First-principles data

a bilayer of GaSe-type Ga2SSe (S-Ga-Ga-Se from the bottom) on H-MoTe2 in AbA AbbA stacking (sites lettered from the bottom, anions in capitals, strained to a common lattice) was studied in DFT-LDA (remark: not checked against measurements), where its energy relative to AbA BccB stacking equals 73.71 meV per unit cell, its interlayer spacing between the facing atomic planes equals 3.942 Å and its electrostatic potential step (vacuum above minus below) equals 210.9 mV.